Calculated properties

1. Sc₄BS₃ in Cmmm, #65: PET-MAD-S 1.6 (machine-learned potential) (remark: without LO-TO splitting) top zone-centre optical mode 495 cm-1
2. MgNbAl₄ intermetallic in F4̄3m, #216: MACE-MPA-0 (machine-learned potential) K0 108 GPa
3. strontium cadmium indium germanide (SrCdIn₂Ge) in I4mm, #107: SevenNet-l3i5 (machine-learned potential) (remark: doubtful: it relaxed to a cell whose proportions differ from the given one's by over 8%; without LO-TO splitting) top zone-centre optical mode 157 cm-1
4. hcp Ru in P6₃/mmc, #194: HSE calculated Eg 0.0 eV; vs measured: band gap 0 eV (hexagonal, a metal, no gap)
5. rock-salt InTe, -1.2% biaxial strain in the (111) plane: DFT-LDA near-Fermi-level density of states (DOS, window half-width ≈ 0.2 eV) 0.425 states/eV per atom, average Fermi velocity 10.84 10⁵ m/s, elastic strain energy 1.995 meV/atom, average of the two in-plane principal stresses (tension taken as positive) -0.848 GPa
6. strontium calcium silver nitride (SrCa₂AgN) in P4/mmm, #123: LAK calculated Eg 0.0 eV
7. Ta₂Ti₂CrVC₆ in C2, #5: r²SCAN (remark: doubtful) E_f -0.7 eV per atom
8. InNaGeO₄ in I4̄, #82: SCAN+rVV10 electron effective mass m* 0.40 m0
9. zinc hafnium tin oxide (Zn₂HfSnO₆) in P2₁/c, #14: MACE-MPA-0 (machine-learned potential) G_Hill 83.06 GPa, Young's modulus E in the Hill approximation 215.5 GPa, maximum phonon frequency at Γ (simulation cell) 703.7 cm-1, Poisson's ratio (Voigt–Reuss–Hill average) 0.297, polycrystalline longitudinal elastic wave velocity vl 6.167 km/s, transverse sound velocity vt of the polycrystalline aggregate 3.314 km/s
10. Sc₃Zn₂Ga intermetallic in P3̄m1, #164, -0.8% biaxial strain in the (0001) plane: r²SCAN cell parameter a 4.673 Å, cell parameter along the c axis 5.794 Å, volumetric mass density 5.082 g/cm^3, average nearest-neighbor distance ⟨dNN⟩ 2.835 Å, shortest Zn–neighbor distance in the first coordination shell 2.826 Å, largest Zn–ligand distance in the first coordination shell 3.366 Å
11. ScAuGe in P63mc: LDA (VWN) near-Fermi-level density of states (DOS, window half-width ≈ 0.2 eV) 0.317 states/eV per atom
12. MgCaC₂N₄ in P2/m, #10: r²SCAN κl,avg (300 K) 10.38 W/mK, isotopically pure lattice thermal conductivity κ_pure at 300 K, averaged over x, y and z 10.48 W/mK